DFT results

Co₂NiSi₆ (P3̄m1), Al_Ni center, substitution level 1/4 by GGA-PBEsol (remark: doubtful) → N(E) within ~0.4 eV of EF 0.242 states/eV per atom
6R-PbI2 (R-3m), sheet, 2 layers by PBE+D3(BJ) → ionization energy 6.24 eV